{"compound": "BiPd", "space_group": "P2₁/c, #14", "method": "revPBE", "remark": "doubtful: it includes the strain energy of another functional's geometry", "energy per atom referenced to the Cmc21 structure [meV/atom]": -3.39}